{"compound": "Ba4YNp3O12", "space_group": "C2/m", "method": "r2SCAN shifted to the HSE06 gap", "static refractive index n(0)": 2.04, "electronic part of the relative permittivity (ε_el)": 4.17, "real part of the complex refractive index at 589 nm": 2.14, "static electronic birefringence": 0.057, "birefringence (λ = 589 nm)": 0.158, "direct absorption edge (α = 1 μm⁻¹) [eV]": 2.48}
{"compound": "Rb2MgCdBi2", "space_group": "P-4m2", "method": "r2SCAN+rVV10 shifted to the HSE06 gap", "static refractive index n(0)": 3.29, "electronic part of the relative permittivity (ε_el)": 10.9, "real part of the complex refractive index at 589 nm": 3.95, "static electronic birefringence": 0.396, "birefringence (λ = 589 nm)": 0.418, "direct absorption edge (α = 1 μm⁻¹) [eV]": 0.51}
{"compound": "KTlGeSeS2", "space_group": "P-1", "method": "r2SCAN+rVV10 shifted to the HSE06 gap", "static refractive index n(0)": 2.38, "electronic part of the relative permittivity (ε_el)": 5.65, "real part of the complex refractive index at 589 nm": 2.57, "static electronic birefringence": 0.233, "birefringence (λ = 589 nm)": 0.296, "direct absorption edge (α = 1 μm⁻¹) [eV]": 2.76}
{"compound": "C5H9DyN2O8", "space_group": "C2221", "method": "r2SCAN+rVV10 shifted to the HSE06 gap", "static refractive index n(0)": 1.59, "electronic part of the relative permittivity (ε_el)": 2.52, "real part of the complex refractive index at 589 nm": 1.61, "static electronic birefringence": 0.061, "birefringence (λ = 589 nm)": 0.062, "V-number": 51}
{"compound": "Cu2Ti3Sb(PO4)6", "space_group": "R3", "method": "r2SCAN+U shifted to the HSE06 gap", "static refractive index n(0)": 2.00, "electronic part of the relative permittivity (ε_el)": 3.98, "real part of the complex refractive index at 589 nm": 2.06, "static electronic birefringence": 0.297, "birefringence (λ = 589 nm)": 0.564, "direct absorption edge (α = 1 μm⁻¹) [eV]": 1.34}
{"compound": "Rb3KTl2H6", "space_group": "P-3m1", "method": "r2SCAN shifted to the HSE06 gap", "static refractive index n(0)": 2.03, "electronic part of the relative permittivity (ε_el)": 4.14, "real part of the complex refractive index at 589 nm": 2.22, "static electronic birefringence": 0.035, "birefringence (λ = 589 nm)": 0.010, "direct absorption edge (α = 1 μm⁻¹) [eV]": 2.85}
{"compound": "Cs2YbBr2F2", "space_group": "I4/mmm", "method": "r2SCAN+rVV10 shifted to the HSE06 gap", "static refractive index n(0)": 1.67, "electronic part of the relative permittivity (ε_el)": 2.78, "real part of the complex refractive index at 589 nm": 1.69, "static electronic birefringence": 0.046, "birefringence (λ = 589 nm)": 0.055, "V-number": 32}
{"compound": "Sr3Co2O6", "space_group": "C2/c", "method": "r2SCAN+U shifted to the HSE06 gap", "static refractive index n(0)": 2.11, "electronic part of the relative permittivity (ε_el)": 4.47, "real part of the complex refractive index at 589 nm": 2.22, "static electronic birefringence": 0.221, "birefringence (λ = 589 nm)": 0.299, "V-number": 12}
{"compound": "CuInZrSe3", "space_group": "P2_1/m", "method": "r2SCAN shifted to the HSE06 gap", "static refractive index n(0)": 3.39, "electronic part of the relative permittivity (ε_el)": 11.5, "real part of the complex refractive index at 589 nm": 4.50, "static electronic birefringence": 0.150, "birefringence (λ = 589 nm)": 1.498, "direct absorption edge (α = 1 μm⁻¹) [eV]": 0.97}
{"compound": "CsSrBr3", "space_group": "Pnma", "method": "r2SCAN+rVV10 shifted to the HSE06 gap", "static refractive index n(0)": 1.69, "electronic part of the relative permittivity (ε_el)": 2.86, "real part of the complex refractive index at 589 nm": 1.72, "static electronic birefringence": 0.004, "birefringence (λ = 589 nm)": 0.005, "V-number": 37}
{"compound": "C26H31NO4", "space_group": "P1", "method": "r2SCAN+rVV10 shifted to the HSE06 gap", "static refractive index n(0)": 1.71, "electronic part of the relative permittivity (ε_el)": 2.93, "real part of the complex refractive index at 589 nm": 1.75, "static electronic birefringence": 0.139, "birefringence (λ = 589 nm)": 0.157, "V-number": 30}
{"compound": "Fe(N2H5)2(SO4)2", "space_group": "P-1", "method": "r2SCAN+U+rVV10 shifted to the HSE06 gap", "static refractive index n(0)": 1.64, "electronic part of the relative permittivity (ε_el)": 2.70, "real part of the complex refractive index at 589 nm": 1.66, "static electronic birefringence": 0.018, "birefringence (λ = 589 nm)": 0.019, "V-number": 66}
{"compound": "RbCO3", "space_group": "C2/c", "method": "r2SCAN shifted to the HSE06 gap", "static refractive index n(0)": 1.56, "electronic part of the relative permittivity (ε_el)": 2.42, "real part of the complex refractive index at 589 nm": 1.57, "static electronic birefringence": 0.234, "birefringence (λ = 589 nm)": 0.249, "V-number": 62}
{"compound": "Co2IO6", "space_group": "P2/m", "method": "r2SCAN+U shifted to the HSE06 gap", "static refractive index n(0)": 2.31, "electronic part of the relative permittivity (ε_el)": 5.35, "real part of the complex refractive index at 589 nm": 2.50, "static electronic birefringence": 0.240, "birefringence (λ = 589 nm)": 0.919, "direct absorption edge (α = 1 μm⁻¹) [eV]": 1.81}
{"compound": "Ag2SiO3", "space_group": "P2_12_12_1", "method": "r2SCAN shifted to the HSE06 gap", "static refractive index n(0)": 2.01, "electronic part of the relative permittivity (ε_el)": 4.04, "real part of the complex refractive index at 589 nm": 2.10, "static electronic birefringence": 0.019, "birefringence (λ = 589 nm)": 0.050, "direct absorption edge (α = 1 μm⁻¹) [eV]": 2.51}
{"compound": "FrCoVF6", "space_group": "C2/m", "method": "r2SCAN+U shifted to the HSE06 gap", "static refractive index n(0)": 1.54, "electronic part of the relative permittivity (ε_el)": 2.38, "real part of the complex refractive index at 589 nm": 1.56, "static electronic birefringence": 0.029, "birefringence (λ = 589 nm)": 0.030, "V-number": 59}
{"compound": "ZnSe", "space_group": "R3m", "experimental value": "ZnSe (F-43m): refractive index = 2.4 (infrared), electronic permittivity = 6.2", "method": "r2SCAN shifted to the HSE06 gap", "static refractive index n(0)": 2.46, "electronic part of the relative permittivity (ε_el)": 6.04, "real part of the complex refractive index at 589 nm": 2.62, "static electronic birefringence": 0.005, "birefringence (λ = 589 nm)": 0.004, "direct absorption edge (α = 1 μm⁻¹) [eV]": 2.47}
{"compound": "Pb5Te4S", "space_group": "R-3m", "method": "r2SCAN+rVV10 shifted to the HSE06 gap", "static refractive index n(0)": 4.53, "electronic part of the relative permittivity (ε_el)": 20.5, "real part of the complex refractive index at 589 nm": 7.21, "static electronic birefringence": 0.019, "birefringence (λ = 589 nm)": 0.237, "direct absorption edge (α = 1 μm⁻¹) [eV]": 1.25}
{"compound": "CaGe3Cl8", "space_group": "Cm", "method": "r2SCAN+rVV10 shifted to the HSE06 gap", "static refractive index n(0)": 2.02, "electronic part of the relative permittivity (ε_el)": 4.08, "real part of the complex refractive index at 589 nm": 2.15, "static electronic birefringence": 0.285, "birefringence (λ = 589 nm)": 0.453, "V-number": 8.4}
{"compound": "YSI", "space_group": "Pmmn", "method": "r2SCAN+rVV10 shifted to the HSE06 gap", "static refractive index n(0)": 2.16, "electronic part of the relative permittivity (ε_el)": 4.67, "real part of the complex refractive index at 589 nm": 2.27, "static electronic birefringence": 0.087, "birefringence (λ = 589 nm)": 0.109, "V-number": 15}
{"compound": "CuFeCl4", "space_group": "P-42c", "method": "r2SCAN+U+rVV10 shifted to the HSE06 gap", "static refractive index n(0)": 2.18, "electronic part of the relative permittivity (ε_el)": 4.73, "real part of the complex refractive index at 589 nm": 3.81, "static electronic birefringence": 0.189, "birefringence (λ = 589 nm)": 1.319, "direct absorption edge (α = 1 μm⁻¹) [eV]": 2.02}
{"compound": "B4H10", "space_group": "P2_1/c", "method": "r2SCAN+rVV10 shifted to the HSE06 gap", "static refractive index n(0)": 1.63, "electronic part of the relative permittivity (ε_el)": 2.64, "real part of the complex refractive index at 589 nm": 1.64, "static electronic birefringence": 0.051, "birefringence (λ = 589 nm)": 0.054, "V-number": 51}
{"compound": "NaCd(BF4)F2", "space_group": "C2", "method": "r2SCAN shifted to the HSE06 gap", "static refractive index n(0)": 1.40, "electronic part of the relative permittivity (ε_el)": 1.96, "real part of the complex refractive index at 589 nm": 1.41, "static electronic birefringence": 0.015, "birefringence (λ = 589 nm)": 0.016, "V-number": 92}
{"compound": "C18H6Mg3O12", "space_group": "R-3", "method": "r2SCAN+rVV10 shifted to the HSE06 gap", "static refractive index n(0)": 1.84, "electronic part of the relative permittivity (ε_el)": 3.38, "real part of the complex refractive index at 589 nm": 1.89, "static electronic birefringence": 0.429, "birefringence (λ = 589 nm)": 0.485, "V-number": 21}